Computed values

DFT (PBEsol) run on CsGeH3 in R3m (remark: without LO-TO splitting) finished: maximum zone-center phonon frequency (no LO-TO splitting) = 1629 cm^-1
hybrid DFT (HSE06) run on Ga₂In₂P₃As in Cmm2 finished: theoretical bandgap = 1.40 eV